First-principles data

r²SCAN predicts that Y3CuO6 (space group P-1) has a theoretical widest gap in the density of states around E_F of 3.127 eV and a theoretical energy of the lowest unoccupied state relative to the highest occupied state of 1.129 eV.

HSE06 predicts that LaYO3 (space group R-3) has an isotropic shear modulus μ (Hill approximation) of 51.77 GPa, a Hill-averaged Young's modulus of 136.8 GPa, an elastic tensor component C11 of 235.1 GPa, an elastic tensor component C12 of 123.7 GPa, an elastic tensor component C13 of 83.82 GPa and an elastic tensor component C33 of 147.4 GPa.

HSE06 predicts that the (010) face of O2 Y1 (space group C2/m, #12) (film thickness 7.4 Å) has a mean nearest-neighbor separation of 1.925 angstrom, a slab thickness between the outermost nuclei of 5.599 angstrom and a closest atom–atom distance of 1.442 angstrom.

r²SCAN predicts that P substituting for S (site 1 of 3) in a sheet of ZrSnTeS3 (1 in 18) has an energy of substitution of 2.11 eV.

LDA gives a neutral arsenic vacancy (site 1 of 3) in Al5 As3 In2 P4 (space group R3m, #160) (cell size N_atoms = 42) (remark: doubtful) a total spin moment m_s of the cell of 0.480 μB and a largest atomic spin magnetic moment of 0.045 μB.

MACE-MPA-0 (machine-learned potential) predicts that the (11-20) face of Co1 Ir1 Ni2 Sc4 (space group R-3m, #166) (film thickness 4.4 Å) has a surface energy γ of 1.24 J/m².

WC gives the (100) face of Mo3 Ta4 (space group C2/m, #12) (film thickness 5.1 Å) (remark: doubtful: it includes the strain energy of another functional's geometry) a surface energy γ of 3.29 J/m².

N12 gives a neutral copper vacancy in Cu1 Hf2 In1 O6 (space group R3, #146) (cell size N_atoms = 70) a total spin moment m_s of the cell of 1 μB and a largest atomic spin magnetic moment of 0.145 μB.

PBEsol gives a neutral germanium vacancy in Ge2 Mn6 P1 (space group P-62m, #189) (cell size N_atoms = 27) (remark: doubtful: it relaxed to a cell whose proportions differ from the given one's by over 8%) a D(E) averaged from about 0.4 eV below to about 0.4 eV above E_F of 0.900 states/eV per atom, a DOS spin polarization near E_F of 33.00 %, a total spin moment m_s of the cell of 24.76 μB and a largest atomic spin magnetic moment of 2.814 μB.

HSE06+D3(BJ) gives Fe2 Te1 (space group P-3m1, #164) a theoretical energy band gap of 0.00 eV.

HSE06 predicts that a (001) film of Ag4SnSe5 (about 8 Å thick, with Ti for the outermost Sn) has a D(E) averaged from about 0.2 eV below to about 0.2 eV above E_F of 0.374 states/eV per atom.

PET-OMat-S (machine-learned potential) predicts that Cu3 Ni1 Sc4 (space group P4/mmm, #123) has a lowest zone-center optical phonon frequency (negative if imaginary) of 70.48 cm⁻¹.

PET-MAD-S 1.6 (machine-learned potential) predicts that the (100) face of Hf1 Pt1 Zn1 (space group Cmcm, #63) (film thickness 8.6 Å) has a surface energy γ of 2.06 J/m².

r²SCAN predicts that a neutral interstitial argon atom in N6 W1 Zr3 (space group Cmc2_1, #36) (40-atom simulation cell, with respect to the elemental phases) (remark: doubtful: it includes the strain energy of another functional's geometry) has an E_f of 8.24 eV.

r²SCAN predicts that a zinc-for-gallium substitution in Ga1 Pt4 Si1 (space group P4/mmm, #123) (on 1 of 4 sublattice sites) has an a-axis length of 4.051 angstrom, a c-axis lattice parameter of 5.785 angstrom, an avg. dopant–NN distance (8 neighbors) of 2.523 angstrom and a change in average atomic volume of -0.074 %.

LDA gives a neutral aluminum vacancy (site 1 of 2) in Al2 Ir1 Mo12 Ni1 (space group Pmm2, #25) (cell size N_atoms = 32) (remark: doubtful: the average over energy may be far from the value at the Fermi level itself, and can even change the other way) a D(E) averaged from about 0.4 eV below to about 0.4 eV above E_F of 0.884 states/eV per atom.

PBEsol gives the (100) face of Cu1 Ga1 O4 Sn2 (space group C2/m, #12) (film thickness 16.9 Å) a surface energy γ of 0.32 J/m².

PET-MAD-S 1.6 (machine-learned potential) predicts that a neutral interstitial helium atom in Ir8 Sr3 Y1 (space group Cm, #8) (36-atom simulation cell, with respect to the elemental phases) has an E_f of 2.70 eV.

HSE06 gives Fe4 Pt1 (space group I4/m, #87) a theoretical energy band gap of 0.00 eV.

mBEEF gives Ir1 Mn1 Ti1 Zn1 (space group F-43m, #216) (remark: doubtful: it includes the strain energy of another functional's geometry) a formation energy from the elements of -0.49 eV atom⁻¹.

LC-ωPBE gives Cl4 F2 K2 Ru1 (space group C2/m, #12) a theoretical widest gap in the density of states around E_F of 8.286 eV, a theoretical energy of the lowest unoccupied state relative to the highest occupied state of 8.286 eV and a largest atomic spin magnetic moment of 1.390 μB.

r2SCAN+SOC gives the (100) face of Ag1 Al1 Se4 Zn2 (space group I-42m, #121) (film thickness 8.6 Å) (remark: doubtful: it includes the strain energy of another functional's geometry) a surface energy γ of 0.65 J/m².

rVV10 predicts that S1 Te1 Ti1 (space group R-3m, #166) has an atomic volume of 24.2 Å3/atom.

HSE06 predicts that the (110) face of MnP-type iridium monosilicide (space group Pnma, #62) (film thickness 8.4 Å) has a theoretical energy band gap of 0.00 eV.

PBEsol gives Al1 Ba2 O6 W1 (space group Fm-3m, #225) a D(E) averaged from about 0.4 eV below to about 0.4 eV above E_F of 0.428 states/eV per atom.

r²SCAN gives a neutral Nb vacancy (site 4 of 4) in Nb4MoCN4 (space group P3m1) (40-atom cell) a D(E) averaged from about 0.4 eV below to about 0.4 eV above E_F of 0.263 states/eV per atom.

LDA gives neutral interstitial bismuth in As4 Bi1 La5 (space group I4/mmm, #139) (30-atom simulation cell, with respect to the elemental phases) (remark: doubtful: it includes the strain energy of another functional's geometry) an E_f of 1.98 eV.

HSE06 gives neutral interstitial bismuth in As2 Bi1 La6 P3 (space group C2/m, #12) (cell size N_atoms = 36) a theoretical energy of the lowest unoccupied state relative to the highest occupied state of 0.000 eV.

r²SCAN predicts that the (100) face of cerium disulfide (space group P4/nmm, #129) (film thickness 12.0 Å) has a mean nearest-neighbor separation of 2.733 angstrom, a slab thickness between the outermost nuclei of 12.86 angstrom and a closest atom–atom distance of 2.586 angstrom.

HISS predicts that H5 K1 Rb4 (space group R-3m, #166) (remark: doubtful) has a reciprocal of the direction-averaged inverse hole effective mass of 1.020 m₀.

r2SCAN+rVV10 predicts that a neutral oxygen vacancy (next to 4 Mg and 2 Mn) in Cr1 Mg6 Mn1 O8 (space group P4/mmm, #123) (32-atom simulation cell, with respect to the elemental phases) (remark: doubtful: it includes the strain energy of another functional's geometry) has an E_f of 6.36 eV.

PBEsol+DMFT predicts that Fe3 Ir1 (space group Fm-3m, #225) has a maximum long-time d-shell magnetic moment in the paramagnetic phase of 2.431 μB and a largest equal-time local magnetic moment of any d shell of 2.704 μB.